First-principles data

Calculations on the hafnium molybdenum nitride HfMo3N4 [C2/m, monoclinic] (-1% uniaxial strain along [001]) with PET-OMAD-S (machine-learned potential) yield a cell volume per atom of 10.2 Å³/atom.
Calculations on IrNi3Cu3Al intermetallic [R3m, rhombohedral] with DFT-PBEsol yield a cell volume per atom of 11.6 Å³/atom.